Simulation summary

Within PET-OMat-S (machine-learned potential), the neutral point defect C_i in orthorhombic Mn3Fe3Ge2 in Amm2 (32-site supercell, all Δμ = 0 relative to the elemental phases) is found to have a formation energy of -0.02 eV.
Within DFT (r2SCAN), the point defect Sb_Si (site 1 of 4) in monoclinic Sn2Si4C5Ge in Cm (1 of 12 replaced) is found to have a substitution energy of 3.47 eV.
Within DFT (PBEsol), trigonal NbVC in P3m1 is found to have a volume of 12.2 Å³ per atom.
Within SevenNet-0+D3(BJ) (machine-learned potential), cubic ordered K0.25Rb0.75NaTe in P-43m is found to have a volume of 40.5 Å³ per atom.